{"formula": "Ga2GeS", "sg": "I-42d", "xc": "HSE06", "formation energy [eV per atom]": -0.36}
{"formula": "RhTi2", "sg": "I4/mmm", "xc": "PET-OMAD-S (machine-learned potential)", "lowest optical phonon at the zone centre (negative if imaginary) [cm⁻¹]": 179.7}
{"formula": "antiperovskite InSc3N", "sg": "Pm-3m", "case": "uniaxial [111] strain of -3%, laterally clamped", "xc": "r2SCAN", "density of states within about 0.2 eV of the Fermi level [states/eV per atom]": 0.456, "energy relative to the unstrained cell [meV/atom]": 12.20, "uniaxial stress, positive in tension [GPa]": -7.631}
{"formula": "InRbS2", "sg": "I-4m2", "case": "same cell size and shape as KInS2", "xc": "PBEsol", "computed band gap [eV]": 1.71}
{"formula": "Pd2SiGeS8", "sg": "P-1", "xc": "r²SCAN+D3(BJ)", "formation energy [eV per atom]": -0.49}
{"formula": "ordered AlP0.25As0.75", "sg": "C2/m", "xc": "AM05", "remark": "doubtful: it includes the strain energy of another functional's geometry", "formation energy [eV per atom]": -0.23}
{"formula": "YMn2Al2C", "sg": "P4/mmm", "xc": "HSE06", "remark": "doubtful: the cell isn't fully relaxed", "computed band gap [eV]": 0.00}
{"formula": "PbFe2Ca3O9", "sg": "P-3m1", "case": "same cell size and shape as Ba3Fe2PbO9", "xc": "LDA", "magnetic moment [μB per atom]": 0.46}
{"formula": "Bi2PbCd", "sg": "I-42d", "xc": "HSE06", "density of states within about 0.4 eV of the Fermi level [states/eV per atom]": 0.155}
{"formula": "Sc3LuN4", "sg": "P4/mmm", "xc": "PBEsol", "remark": "without LO-TO splitting", "highest zone-center phonon [cm⁻¹]": 621}
{"formula": "TiCo2Al2", "sg": "I4/mmm", "case": "at 6 GPa", "xc": "PBEsol+SOC", "magnetic moment [μB per atom]": 0.50}
{"formula": "Sr3InO", "sg": "Pm-3m", "xc": "HSE03", "density of states within about 0.2 eV of the Fermi level [states/eV per atom]": 0.758}
{"formula": "Al2PBi", "sg": "I-42d", "xc": "PBEsol", "bulk modulus [GPa]": 62}
{"formula": "InAuMg4", "sg": "I422", "xc": "PBEsol", "volume [Å³ per atom]": 21.5}
{"formula": "Mg3GeS4", "sg": "I-42m", "xc": "HSE06", "computed smallest direct gap [eV]": 2.789}
{"formula": "BiCdRbI6", "sg": "P312", "case": "pressure: 1.5 GPa", "xc": "r2SCAN", "remark": "without LO-TO splitting", "highest zone-center phonon [cm⁻¹]": 135}